an O vacancy with 2 N in place of 2 O beside it near the interface of amorphous Al2O3 on amorphous InGa3Zn2O8, 0.3 Å into the amorphous InGa3Zn2O8 from interface 1 by HISS (remark: one site in one model; shallow levels aren't counted; involves a charge at which two N have bonded as N2 or its anion; the defect moves or rebonds away from this site; includes a wider rearrangement of the stack) -> stable charge with the Fermi level at the VBM of amorphous InGa3Zn2O8 6 e
O interstitial near the amorphous HfO2/amorphous InGa3Zn2O8 interface, d = 0.2 Å from interface 1 (a-InGa3Zn2O8 side), Hf_1O_1Zn_1 neighbour shell at q = 0, Hf_1In_1Zn_1 at q = -2 by HSE06 (remark: one site in one model; shallow levels aren't counted; includes a wider rearrangement of the stack; the defect moves or rebonds away from this site; its depth differs with its charge) -> stable charge with the Fermi level at the VBM of amorphous InGa3Zn2O8 0.00 e, stable charge with the Fermi level at the CBM of amorphous InGa3Zn2O8 -2 e